Formula & Case & Functional & Remark & Result \\
\hline
amorphous phase of In-Ga-Zn-O with 4:1:1 cation stoichiometry & In atom (bonded to 5 O; 3.50 Å from the defect) at interstitial H (charge -1; as H on metal; nearest metals In at 1.9 Å, In at 2.0 Å, In at 2.7 Å, In at 2.9 Å and In at 3.5 Å) & r2SCAN & such values missed their lab check, which had only other elements; a learned potential made the glass; usually not the lowest form at this charge & ¹¹⁵In NQCC (C_Q) -82 MHz; electric-field-gradient (EFG) asymmetry η 0.32 \\
amorphous In-Ga-O with In:Ga = 1:1 & In atom (bonded to 6 O at 2.06 to 2.48 Å), defect-free, melt-quenched sample 5 & r2SCAN & such values missed their lab check, which had only other elements; a learned potential made the glass & ¹¹⁵In NQCC (C_Q) -148 MHz; electric-field-gradient (EFG) asymmetry η 0.40 \\
amorphous In2O3 & In atom (bonded to 6 O at 2.09 to 2.36 Å) (the higher in coupling of 2 such), defect-free, melt-quenched sample 5 & r2SCAN & such values missed their lab check, which had only other elements; a learned potential made the glass & ¹¹⁵In NQCC (C_Q) 184 MHz; electric-field-gradient (EFG) asymmetry η 0.61 \\
amorphous In-Zn-O with In:Zn = 1:5 & In atom (bonded to 4 O; 3.23 Å from the defect) at an O vacancy (charge +2; the missing O was bonded to 4 Zn; nearest metals Zn at 2.1 Å, Zn at 2.4 Å, Zn at 2.5 Å, Zn at 3.1 Å and Zn at 3.2 Å) & r2SCAN & such values missed their lab check, which had only other elements; a learned potential made the glass; includes a lasting rearrangement of the glass; the sign means little, as η is near 1 & ¹¹⁵In NQCC (C_Q) -168 MHz; electric-field-gradient (EFG) asymmetry η 0.93 \\
amorphous In-Ga-Zn oxide (In:Ga:Zn = 3:2:1) & In atom (bonded to 5 O and 1 H; to 6 O without the defect; 2.02 Å from the defect) at an O vacancy holding one H (charge +1; as H on metal; the missing O was bonded to 1 In, 1 Ga and 1 Zn; nearest metals Ga at 1.8 Å, In at 2.1 Å, Zn at 2.3 Å, Ga at 3.1 Å and In at 3.7 Å) & r2SCAN & such values missed their lab check, which had only other elements; a learned potential made the glass & ¹¹⁵In NQCC (C_Q) 186 MHz; electric-field-gradient (EFG) asymmetry η 0.40 \\
amorphous In-Ga-O with In:Ga = 2:1 & In atom (bonded to 5 O; to 6 O without the defect; 2.55 Å from the defect) at an O vacancy (charge +2; the missing O was bonded to 2 In and 1 Ga; nearest metals Ga at 2.0 Å, In at 2.3 Å, In at 2.6 Å, Ga at 2.9 Å and Ga at 3.7 Å) & HSE06 on r2SCAN geometries & such values missed their lab check, which had only other elements; a learned potential made the glass & ¹¹⁵In NQCC (C_Q) 252 MHz \\
amorphous In-Ga-Zn oxide (In:Ga:Zn = 10:1:1) & In atom (bonded to 6 O at 2.11 to 2.26 Å), defect-free, quenched sample 7 & r2SCAN & such values missed their lab check, which had only other elements; a learned potential made the glass & ¹¹⁵In NQCC (C_Q) -97 MHz; electric-field-gradient (EFG) asymmetry η 0.48 \\
amorphous In-Zn-O with In:Zn = 5:1 & In atom (bonded to 5 O at 2.07 to 2.28 Å) (the higher in coupling of 2 such), defect-free, melt-quenched sample 6 & r2SCAN & such values missed their lab check, which had only other elements; a learned potential made the glass & ¹¹⁵In NQCC (C_Q) -125 MHz; electric-field-gradient (EFG) asymmetry η 0.59 \\
amorphous In-Ga-O with In:Ga = 3:1 & In atom (bonded to 5 O and 1 H; to 5 O without the defect; 2.25 Å from the defect) at interstitial H (charge -1; as H on metal; nearest metals Ga at 1.7 Å, In at 2.3 Å, Ga at 2.9 Å, Ga at 3.2 Å and In at 3.3 Å) & LAK on r2SCAN geometries & such values missed their lab check, which had only other elements; a learned potential made the glass; usually not the lowest form at this charge & ¹¹⁵In NQCC (C_Q) -119 MHz \\
amorphous In-Zn-O with In:Zn = 2:1 & In atom (bonded to 6 O at 2.10 to 2.54 Å), defect-free, melt-quenched sample 5 & r2SCAN & such values missed their lab check, which had only other elements; a learned potential made the glass & ¹¹⁵In NQCC (C_Q) 171 MHz; electric-field-gradient (EFG) asymmetry η 0.19 \\
amorphous In-Ga-O with In:Ga = 1:5 & In atom (with a share of the trapped electrons; neighbours O at 2.10, 2.19, 2.23 and 2.28 Å; nearest metal Ga at 2.62 Å; 4.56 Å from the defect) at interstitial H (charge -1; as a hydroxyl; nearest metals Ga at 2.5 Å, Ga at 2.5 Å, Ga at 2.6 Å, Ga at 2.6 Å and Ga at 3.0 Å) & r2SCAN & such values missed their lab check, which had only other elements; a learned potential made the glass; metals trap two of the electrons, and in HSE06 such forms are almost never as stable as charge +1 & ¹¹⁵In NQCC (C_Q) 336 MHz; electric-field-gradient (EFG) asymmetry η 0.32 \\
amorphous phase of In-Ga-Zn-O with 2:1:1 cation stoichiometry & In atom (with a share of the trapped electrons; neighbours O at 2.08, 2.15 and 2.18 Å; nearest metal In at 2.85 Å; 2.3 Å from the defect) at an O vacancy holding one H (charge -1; as H on metal; the missing O was bonded to 1 In and 2 Ga; nearest metals Ga at 1.9 Å, Ga at 2.0 Å, In at 2.3 Å, In at 3.0 Å and Zn at 3.5 Å) & LAK on r2SCAN geometries & such values missed their lab check, which had only other elements; a learned potential made the glass; it may ionize in a larger cell; metals trap two of the electrons, and in HSE06 such forms are almost never as stable as charge +1; the sign means little, as η is near 1 & ¹¹⁵In NQCC (C_Q) -169 MHz; electric-field-gradient (EFG) asymmetry η 0.84 \\
amorphous phase of In-Ga-Zn-O with 3:1:1 cation stoichiometry & In atom (bonded to 5 O; to 6 O without the defect; 2.43 Å from the defect) at an O vacancy (charge 0; the missing O was bonded to 3 In and 1 Zn; nearest metals In at 1.8 Å, In at 2.1 Å, Zn at 2.4 Å, In at 2.4 Å and Ga at 2.9 Å) & LAK on r2SCAN geometries & such values missed their lab check, which had only other elements; a learned potential made the glass & ¹¹⁵In NQCC (C_Q) -238 MHz \\
amorphous phase of In-Ga-Zn-O with 2:3:1 cation stoichiometry & In atom (bonded to 5 O at 2.07 to 2.23 Å) (the higher in coupling of 2 such), defect-free, melt-quenched sample 4 & r2SCAN & such values missed their lab check, which had only other elements; a learned potential made the glass & ¹¹⁵In NQCC (C_Q) 327 MHz; electric-field-gradient (EFG) asymmetry η 0.57 \\
amorphous In-Zn-O with In:Zn = 1:2 & In atom (bonded to 6 O at 2.10 to 2.34 Å), defect-free, melt-quenched sample 5 & r2SCAN & such values missed their lab check, which had only other elements; a learned potential made the glass & ¹¹⁵In NQCC (C_Q) 188 MHz; electric-field-gradient (EFG) asymmetry η 0.32 \\
amorphous phase of In-Ga-Zn-O with 2:1:2 cation stoichiometry & In atom (bonded to 6 O; 3.76 Å from the defect) at an O vacancy (charge 0; the missing O was bonded to 1 Ga and 3 Zn; nearest metals Zn at 1.2 Å, Ga at 1.9 Å, Zn at 2.3 Å, Zn at 2.6 Å and Zn at 3.6 Å) & r2SCAN & such values missed their lab check, which had only other elements; a learned potential made the glass & ¹¹⁵In NQCC (C_Q) 221 MHz; electric-field-gradient (EFG) asymmetry η 0.17 \\
amorphous In-Ga-Zn oxide (In:Ga:Zn = 2:1:3) & In atom (bonded to 5 O; to 6 O without the defect; 2.36 Å from the defect) at an O vacancy (charge +2; the missing O was bonded to 1 In, 1 Ga and 2 Zn; nearest metals Zn at 2.1 Å, Zn at 2.3 Å, In at 2.4 Å, Ga at 2.4 Å and Zn at 3.3 Å) & LAK on r2SCAN geometries & such values missed their lab check, which had only other elements; a learned potential made the glass & ¹¹⁵In NQCC (C_Q) 223 MHz \\
amorphous In-Zn-O with In:Zn = 1:1 & In atom (bonded to 5 O; to 6 O without the defect; 2.31 Å from the defect) at an O vacancy (charge 0; the missing O was bonded to 3 In; nearest metals In at 2.0 Å, In at 2.3 Å, In at 2.6 Å, Zn at 3.2 Å and Zn at 3.3 Å) & r2SCAN & such values missed their lab check, which had only other elements; a learned potential made the glass; it may ionize in a larger cell & ¹¹⁵In NQCC (C_Q) 233 MHz; electric-field-gradient (EFG) asymmetry η 0.78 \\
amorphous In-Zn-O with In:Zn = 1:3 & In atom (with a share of the trapped electrons; neighbours O at 2.11, 2.22 and 2.27 Å; nearest metal Zn at 2.72 Å; 1.88 Å from the defect) at an O vacancy holding one H (charge -1; as H on metal; the missing O was bonded to 3 In and 1 Zn; nearest metals Zn at 1.8 Å, In at 1.9 Å, Zn at 2.0 Å, In at 2.8 Å and In at 3.7 Å) & HSE06 on r2SCAN geometries & such values missed their lab check, which had only other elements; a learned potential made the glass; it may ionize in a larger cell; metals trap two of the electrons, and in HSE06 such forms are almost never as stable as charge +1; includes a lasting rearrangement of the glass & ¹¹⁵In NQCC (C_Q) -455 MHz; electric-field-gradient (EFG) asymmetry η 0.33 \\
amorphous In-Ga-O with In:Ga = 1:2 & In atom (bonded to 6 O at 2.02 to 2.43 Å), defect-free, melt-quenched sample 3 & r2SCAN & such values missed their lab check, which had only other elements; a learned potential made the glass & ¹¹⁵In NQCC (C_Q) -228 MHz; electric-field-gradient (EFG) asymmetry η 0.62 \\